DFT results

| compound | system | method | remark | result |
|---|---|---|---|---|
| Br atom transfer from adsorbed SiBr2I to the Si-terminated C54-TiSi2(111) surface, leaving SiBrI* | - | rev-vdW-DF2 | not checked against measurements | energy change of the surface reaction, each species adsorbed on its own -0.05 eV |
| non-crystalline SiO2 with 4.1 surface OH groups per square nanometer | reaction O-H* + Hf(OiPr)4 → O-Hf(OiPr)3* + iPrOH (Hf(OiPr)4 = tetraisopropoxohafnium), 1.45 nm² periodic slab model | ωB97M-V//r2SCAN+rVV10 | not checked against measurements; one patch of a glass that a learned potential made; the slab has a lower form | reaction energy from the separated reactants to the adsorbed products -2.16 eV; overall energy change of reaction from isolated reactants to isolated products -1.22 eV; product desorption energy 0.94 eV |
| the reaction HCOOH* → COOH* + H* on Ru(0001) precovered with 9.8 CO per nm² | 1.02 nm² cell | r2SCAN+rVV10//rev-vdW-DF2 | not checked against measurements | energy change of the surface reaction, each species adsorbed on its own -0.05 eV |
| reaction Ir(acac)(CO)2* + O* → Ir(CO)2* + CH3C(O)2CHC(CH3)O* on Ir(111) | acac: acetylacetonate | optB88-vdW//rev-vdW-DF2 | this method puts whole depositions too far uphill | energy change of the surface reaction, each species adsorbed on its own 0.56 eV |